Calculations on the reaction Hf(CH3)* + 3 F* → Hf vacancy + HfF3(CH3)(g) at a top Hf atom (originally bonded to already come out onto the surface, 6.3 Å from its site, and has 6 F) on F-terminated m-HfO2(-111) (18.3 F nm⁻²) (after surface restructuring, in a cell of 1.31 nm²) with rev-vdW-DF2//r2SCAN+rVV10 (remark: not checked against measurements; the surface has many rebuilt forms, and lower ones may exist; the surface is metastable, as it has a lower form) yield a desorption energy of the etch product of 2.12 eV.

With RPBE//r2SCAN+rVV10, we obtain for the reaction Ni(HCOO)2* + 2 H* (on O) → Ni vacancy holding 2 H + Ni(HCOO)2(g) at a top Ni atom (originally bonded to 5 O) on clean NiO(100) (in-plane supercell area: 1.38 nm2) (remark: not checked against measurements; another spin state is close in energy) a desorption energy of the etch product of 1.25 eV.

Calculations on the reaction ZrI* + 3 F* → Zr vacancy + ZrF3I(g) at a top Zr atom (originally bonded to 6 F) on β-ZrF4(-111) (1.80 nm² cell) with rev-vdW-DF2//r2SCAN+rVV10 (remark: not checked against measurements) yield a desorption energy of the etch product of 1.95 eV.

With ωB97M-V//r2SCAN+rVV10, we obtain for the reaction Mg(NH3)* + 2 Cl* → Mg vacancy + MgCl2(NH3)(g) at a top Mg atom (originally bonded to 5 Cl) on (10-14) MgCl2 surface (in-plane supercell area: 1.56 nm2) (remark: not checked against measurements) a desorption energy of the etch product of 3.27 eV.

Calculations on the reaction Ni(NH3)* + 2 Cl* → Ni vacancy + NiCl2(NH3)(g) at a top Ni atom (originally bonded to 5 Cl) on (10-14) NiCl2 surface (in-plane supercell area: 1.44 nm2) with RPBE//r2SCAN+rVV10 (remark: not checked against measurements) yield a desorption energy of the etch product of 1.25 eV.

With RPBE//r2SCAN+rVV10, we obtain for the reaction Sn(py)* + 4 F* → Sn vacancy + SnF4(py)(g) (py = pyridine) at a top Sn atom (originally bonded to 6 F) on SnF4(001) (1.65 nm² cell) (remark: not checked against measurements) a desorption energy of the etch product of 1.87 eV.

With HSE06-D3(BJ)//r2SCAN+rVV10, we obtain for the reaction In(HCOO)* + 2 F* → In vacancy + InF2(HCOO)(g) at a top In atom (originally bonded to 6 F) on (01-12) InF3 surface (in-plane supercell area: 1.17 nm2) (remark: not checked against measurements) a desorption energy of the etch product of 4.93 eV.

Calculations on the reaction Zr(hfac)2* + 2 F* → ZrF2(hfac)2(g) at the added Zr atom (originally bonded to 6 F) on β-ZrF4(100) with one added ZrF4 unit (in-plane supercell area: 1.54 nm2) with rev-vdW-DF2//r2SCAN+rVV10 (remark: not checked against measurements) yield a desorption energy of the etch product of 1.70 eV.